Computed values

When a Zn atom (bonded to 4 O at 1.94 to 2.02 Å) (the lower in coupling of 2 such) in amorphous Ga-Zn oxide (Ga:Zn = 1:2) (defect-free, quenched sample 7) is calculated with DFT-r2SCAN (remark: such values missed their lab check; a learned potential made the glass), the ⁶⁷Zn quadrupole coupling constant (C_Q) is -13.7 MHz and the asymmetry ηQ of the quadrupole coupling tensor is 0.46.
When the reaction Al(CF3COO)* + F* + CF3COOH(g) → Al(CF3COO)2* + HF(g) at a top Al atom (originally bonded to 6 F) on α-AlF3(01-12) at its sixfold site (1.92 nm² cell) is calculated with r²SCAN+rVV10 (remark: not checked against measurements; a state may be metastable), the reaction energy of the ligand's uptake is -0.09 eV.
When InGaZnO4 (R3m) with Ti on 25% of the Zn sites (3.1×10²¹ cm⁻³) (crystal with Ga and Zn in separate layers, periodic array of neutral dopants, at the undoped r2SCAN lattice, site symmetry m, no spin-orbit coupling) is calculated with LAK on r²SCAN geometries (remark: the same calculation in HSE06 missed its lab check; another form is close in energy, and other methods may prefer it), the optical band gap widening of the undoped host with the same number of electrons in the rigid-band model is 1.960 eV, the m*_opt (undoped host, rigid bands, same electron concentration) is 0.646 m_e and the unscreened plasma frequency ħω_p (rigid-band model of the undoped host, same electron density) is 2.56 eV.
We ran TASK on r²SCAN geometries on Ta-doped InGaZnO4 (R3m, 4% of Ga sites, 4.9×10²⁰ cm⁻³) (crystal with separate Ga and Zn layers, neutral dopants in a periodic supercell, undoped r2SCAN lattice parameters, without SOC) (remark: not checked against measurements) and found that its theoretical undoped band-gap energy Eg0 is 2.669 eV.
We ran HSE06 on r²SCAN geometries on an O atom (bonded to 2 Ga and 1 Zn; 4.00 Å from the defect) at an O vacancy (charge +2; the missing O was bonded to 2 In and 2 Zn; nearest metals Zn at 2.1 Å, In at 2.3 Å, In at 2.3 Å, Zn at 2.4 Å and Zn at 3.5 Å) in a-InGaZnO (In:Ga:Zn = 2:1:3) (remark: such values missed their lab check; a learned potential made the glass) and found that its ¹⁷O quadrupole coupling constant (C_Q) is 5.11 MHz.
When Ge on C's site next to Mg on C's site in C (Fd-3m) (net spin 1 μB at charge -1 and 0 μB at charge -2) is calculated with HISS (remark: it has rearranged away from the named sites; the pair isn't bound at some charges), the generalized coordinate change ΔQ, charge states -1/-2 is 0.96 amu^½ Å and the largest single-atom relaxation between charge states -1 and -2 is 0.12 Å.
We ran DFT-HSE06 on Ge on Y's site next to Zr on Y's site in cubic Y2O3 (Ia-3) (charge +1, spin 1/2, on the Y site with 6 O at a mean 2.28 Å and the Y site with 6 O at a mean 2.28 Å, about C1 symmetry, nucleus: Y with 6 O at 2.22 to 2.37 Å, 3.81 Å from the atom with the most spin) (remark: this charge is never the stable one) and found that its net spin within the atom's Voronoi cell is 0.008 electrons, its PAW-sphere s spin population of the atom is 0.001 electrons, its PAW-sphere p spin population of the atom is 0.004 electrons, its integrated d spin density inside the atomic PAW sphere is 0.008 electrons and its f-electron spin density integrated over the atomic PAW sphere is 0.001 electrons.
When the reaction Ru(CH2CHCHCH2)(PhEt)* → Ru(CH2CHCHCH2)* + PhEt* on Ru(10-11) (PhEt: ethylbenzene) is calculated with rev-vdW-DF2, the imaginary frequency of the transition state (magnitude, rigid slab) is 65 1/cm, the q_ads(TS), net Bader charge is -0.88 e and the ZPE(TS) − ZPE(reactant state) is -0.04 eV.